r²SCAN gives rhombohedral Ba3NbVO8 (No. 160) a ρ of 5.23 g/cc, an energy above the convex hull of competing phases of 22 meV atom⁻¹ and a cohesive energy of 6.20 eV atom⁻¹. r²SCAN gives orthorhombic MoCoB3 (No. 63) a ρ of 7.49 g/cc, an energy above the convex hull of competing phases of 71 meV atom⁻¹, a cohesive energy of 6.10 eV atom⁻¹ and a DOS(EF) of 0.33 per eV per atom. r²SCAN gives monoclinic KMoP2Se7 (No. 5) a ρ of 3.88 g/cc, an energy above the convex hull of competing phases of 82 meV atom⁻¹ and a cohesive energy of 3.25 eV atom⁻¹. r2SCAN+rVV10 gives rhombohedral Gd2CBr (No. 166) a ρ of 7.93 g/cc, a cohesive energy of 5.58 eV atom⁻¹ and a DOS(EF) of 0.234 per eV per atom. r²SCAN predicts that tetragonal Hf2Rh2In (No. 127) has a ρ of 12.27 g/cc, an energy above the convex hull of competing phases of 27 meV atom⁻¹, a cohesive energy of 5.98 eV atom⁻¹ and a DOS(EF) of 0.55 per eV per atom. r2SCAN+D4 gives SbSICl8 (C2/m) a ρ of 2.93 g/cc and an energy above the convex hull of competing phases of 56 meV atom⁻¹. r²SCAN predicts that ReFe4Co (P3) has a ρ of 10.68 g/cc, an energy above the convex hull of competing phases of 309 meV atom⁻¹, a cohesive energy of 4.94 eV atom⁻¹ and a DOS(EF) of 0.81 per eV per atom. r²SCAN gives La4YS4Cl (C2/m) a ρ of 5.48 g/cc, an energy above the convex hull of competing phases of 34 meV atom⁻¹, a cohesive energy of 5.57 eV atom⁻¹ and a DOS(EF) of 0.58 per eV per atom. r2SCAN+rVV10 gives tetragonal KSnI3 (No. 127) a ρ of 4.06 g/cc, an energy above the convex hull of competing phases of 51 meV atom⁻¹ and a cohesive energy of 2.67 eV atom⁻¹. r²SCAN predicts that tetragonal CsTi2Se2 (No. 139) has a ρ of 5.00 g/cc, an energy above the convex hull of competing phases of 96 meV atom⁻¹, a cohesive energy of 4.15 eV atom⁻¹ and a DOS(EF) of 0.35 per eV per atom. PBE gives cubic perovskite CsCdF3 a ρ of 5.31 g/cc, an energy above the convex hull of competing phases of -29 meV atom⁻¹ and a cohesive energy of 3.43 eV atom⁻¹. Experimentally, it has a density of 5.639 g/cm³ (perovskite (cubic), 298 K, X-ray). r2SCAN+U predicts that trigonal Rb2MoF6 (No. 164) has a ρ of 4.23 g/cc and an energy above the convex hull of competing phases of -47 meV atom⁻¹. r²SCAN gives tetragonal ScHf2Fe6 (No. 141) a ρ of 9.39 g/cc, an energy above the convex hull of competing phases of -1 meV atom⁻¹, a cohesive energy of 5.21 eV atom⁻¹ and a DOS(EF) of 0.44 per eV per atom. r2SCAN+rVV10 gives CaMgBeN2 (P4/nmm) a ρ of 2.34 g/cc, an energy above the convex hull of competing phases of 107 meV atom⁻¹ and a cohesive energy of 4.57 eV atom⁻¹. r²SCAN predicts that CaRu2Ge2 (P4/nmm) has a ρ of 7.16 g/cc, an energy above the convex hull of competing phases of 59 meV atom⁻¹, a cohesive energy of 4.99 eV atom⁻¹ and a DOS(EF) of 0.45 per eV per atom. r2SCAN+rVV10 predicts that tetragonal Be3P2 (No. 137) has a ρ of 2.25 g/cc, an energy above the convex hull of competing phases of -89 meV atom⁻¹ and a cohesive energy of 4.08 eV atom⁻¹. In the lab, Be3P2 (cubic, Ia-3) shows a density of 2.24 g/cm³ (298 K). r2SCAN+rVV10 predicts that orthorhombic LiBaBi (No. 62) has a ρ of 6.11 g/cc, an energy above the convex hull of competing phases of -68 meV atom⁻¹ and a cohesive energy of 3.16 eV atom⁻¹. r2SCAN+rVV10 predicts that trigonal Tl2PtS2 (No. 157) has a ρ of 9.20 g/cc, a cohesive energy of 3.79 eV atom⁻¹ and a DOS(EF) of 0.066 per eV per atom. r²SCAN predicts that RbNi3Pt2Al4 (R-3m) has a ρ of 7.38 g/cc, an energy above the convex hull of competing phases of 144 meV atom⁻¹, a cohesive energy of 4.63 eV atom⁻¹ and a DOS(EF) of 0.43 per eV per atom. r²SCAN gives rhombohedral TlVF6 (No. 148) a ρ of 5.13 g/cc, an energy above the convex hull of competing phases of -49 meV atom⁻¹ and a cohesive energy of 4.29 eV atom⁻¹. PBE gives monoclinic Li2MnF5 (No. 15) a ρ of 3.05 g/cc, an energy above the convex hull of competing phases of -9 meV atom⁻¹ and a cohesive energy of 4.33 eV atom⁻¹. r²SCAN gives rhombohedral Cu4Zn3 (No. 166) a ρ of 8.64 g/cc, an energy above the convex hull of competing phases of 56 meV atom⁻¹, a cohesive energy of 2.90 eV atom⁻¹ and a DOS(EF) of 0.26 per eV per atom. PBE gives hexagonal Lu2Hf2SiS3 (No. 194) (nonmagnetic calculation) a ρ of 8.93 g/cc, a cohesive energy of 5.66 eV atom⁻¹ and a DOS(EF) of 0.66 per eV per atom. r²SCAN gives tetragonal BaPaTiTaO6 (No. 123) a ρ of 7.67 g/cc, an energy above the convex hull of competing phases of 82 meV atom⁻¹ and a cohesive energy of 7.05 eV atom⁻¹. r²SCAN gives Li4SnO4 (C2/m) a ρ of 3.74 g/cc, an energy above the convex hull of competing phases of 33 meV atom⁻¹ and a cohesive energy of 4.34 eV atom⁻¹. PBE predicts that orthorhombic BaO (No. 63) has a ρ of 5.09 g/cc and a cohesive energy of 4.93 eV atom⁻¹. In experiments on BaO (Fm-3m), the cohesive energy is 233.3 kcal/mol (experimental atomization energy per formula unit). In experiments on BaO (halite, Fm-3m), the density is 6.09 g/cm³ (calculated from molar volume). r²SCAN gives tetragonal Li7Si2B3O12 (No. 81) a ρ of 2.73 g/cc, an energy above the convex hull of competing phases of 41 meV atom⁻¹ and a cohesive energy of 5.65 eV atom⁻¹. PBE predicts that Ce2Ir6B3 (P-6m2) has a ρ of 15.34 g/cc, an energy above the convex hull of competing phases of -2 meV atom⁻¹, a cohesive energy of 7.17 eV atom⁻¹ and a DOS(EF) of 0.69 per eV per atom. r²SCAN predicts that CaMoN2 (P-6m2) (no spin) has a ρ of 6.09 g/cc, a cohesive energy of 5.38 eV atom⁻¹ and a DOS(EF) of 0.01 per eV per atom. r2SCAN+rVV10 predicts that triclinic Th2BrCl7 (No. 1) has a ρ of 4.87 g/cc, an energy above the convex hull of competing phases of 3 meV atom⁻¹ and a cohesive energy of 4.86 eV atom⁻¹. r2SCAN+U gives monoclinic CsMnCl4 (No. 14) a ρ of 3.10 g/cc and an energy above the convex hull of competing phases of 51 meV atom⁻¹. r²SCAN predicts that TlSe-type TlInS2 (No. 140) has a ρ of 6.09 g/cc, an energy above the convex hull of competing phases of 18 meV atom⁻¹ and a cohesive energy of 3.27 eV atom⁻¹.